DFT (r2SCAN) run on KCr4VSe8 in P-1, No. 2 finished: other spins edge below the valence band top = 0.36 eV, other spins edge above the conduction band bottom = 0.55 eV
DFT (r2SCAN) run on amorphous Ni55Ta20Al10Si15 (remark: a learned potential made the glass; the density missed its lab check) finished: mean coordination by solid-angle shells = 12.137, mean bond length by solid-angle shells = 2.64 Å
DFT (r2SCAN) run on amorphous Sb18Te19Se27S36 finished: static dielectric constant = 13.400
r2SCAN+U with HSE06's shift run on amorphous (SiO2)0.824(La2O3)0.176 (remark: a learned potential made the glass) finished: computed Tauc gap = 6.518 eV, refractive index at 633 nm = 1.678
DFT (r2SCAN) run on Ti4AuGaN2 in P-6m2, No. 187 finished: field gradient Vzz (Au) = -36.5 ×10²¹ V/m², field gradient's asymmetry (Au) = 0.00, quadrupole coupling size (Au) = 483 MHz, highest NQR line (Au) = 242 MHz
r2SCAN+rVV10 run on Ag3IrBr7 in Cm, No. 8, 193Ir Mössbauer spectroscopy finished: quadrupole splitting (Ir) = 1.30 mm/s, field gradient Vzz (Ir) = 8.42 ×10²¹ V/m², field gradient's asymmetry (Ir) = 0.04
DFT (r2SCAN) run on Ba12Pd6Sb in Im-3, No. 204 finished: field gradient Vzz (Ba) = 6.29 ×10²¹ V/m², field gradient's asymmetry (Ba) = 0.41, quadrupole coupling size (Ba) = 35.9 MHz, highest NQR line (Ba) = 18.5 MHz, field gradient Vzz (Pd) = 7.64 ×10²¹ V/m², field gradient's asymmetry (Pd) = 0.47
DFT (r2SCAN) run on La4NiPt in P21/m, No. 11 finished: volume = 29.4 Å³/atom
DFT (r2SCAN) run on K2Cu2NpS4 in C2/m finished: other spins edge below the valence band top = 0.13 eV, other spins edge above the conduction band bottom = 0.74 eV
DFT (r2SCAN) run on Ba2Rh3IrSb4 in P-4m2, 193Ir Mössbauer spectrum finished: quadrupole splitting (Ir) = -0.42 mm/s, field gradient Vzz (Ir) = -2.72 ×10²¹ V/m², field gradient's asymmetry (Ir) = 0.00
DFT (r2SCAN) run on BaB12H12 in P31c, at 600 K finished: lattice thermal conductivity (a) = 0.78 W/(m K), lattice thermal conductivity (b) = 0.78 W/(m K), lattice thermal conductivity (c) = 0.91 W/(m K)
r2SCAN+rVV10 with HSE06 band edges run on cubic PbS (100)/trigonal CdAs2O6 (10-12) heterojunction (remark: this method missed its lab check) finished: conduction offset (film less substrate) = -0.46 eV